DFT results

KB₃H₈ [P2₁/m], Ga atom occupying a B lattice site (Ga_B) (4-fold site), 1 in 12 by HSE06 => substitution energy 0.96 eV
ordered Cd₀.₂₅Zn₀.₇₅Se₀.₅Te₀.₅(112̄0) surface [R3m], 8.4 Å film by HSE06 => E_vac − E_VBM 6.01 eV
NbGe [P213], (001) surface, 7.6 Å film by LDA => electronic DOS in a window of about ±0.2 eV centered on the Fermi energy 0.629 states/eV per atom
NbCo(010) surface [Pnma], 7.9 Å film by HSE06 => electron work function 4.59 eV
VP₂O₇ [C2/c] by HSE06 => calculated ε(lowest unoccupied) − ε(highest occupied) 4.109 eV, largest atomic spin magnetic moment 0.797 Bohr magnetons
FePt₂Au, thin (112̄0)-oriented layer, about 8 Å thick, with Li for the outermost Au by r²SCAN => magnetic moment per atom 0.99 μ_B/atom
Ru₄PdSi₅(110) surface [P4/mmm], 4.1 Å film by HISS (remark: doubtful: it includes the strain energy of another functional's geometry) => surface energy 1.75 J/m²
ZrTi₂N₃ [P3̄m1], P atom occupying a N lattice site (P_N) (site 4 of 4), 1 in 24 by PBEsol => electronic DOS in a window of about ±0.4 eV centered on the Fermi energy 0.383 states/eV per atom
TeSe₂, two-dimensional crystal by HSE06 => E_vac − E_VBM 6.01 eV
GaAl₅N₃As₃ [P1] by SCAN+rVV10 => electronic DOS in a window of about ±0.4 eV centered on the Fermi energy 0.150 states/eV per atom
SrYF₅ [C2/c] by DD-r2SCANH => calculated width of the largest electronic gap close to EF 12.59 eV, calculated ε(lowest unoccupied) − ε(highest occupied) 12.59 eV
CuAgCdSnSe₄ [C2] by r2SCAN-L => mixing energy relative to Cu₂CdSnSe₄ and Ag₂CdSnSe₄ in the I4̄2m structure -1.004 meV per atom